Computed values

InGaZnO4 (P2/m), vacancy of In next to interstitial H, with its cations ordered, on the In site with 6 O neighbours at a mean 2.19 Å, net spin 2 μB at charge +2 and 1 μB at charge +1
functional: r²SCAN
remark: the same atoms are lower as another defect; one charge would lose its carrier to a band; from an extrapolated curve; such values missed their lab check
ΔE_rel at q = +2, initial geometry q = +1: 0.83 eV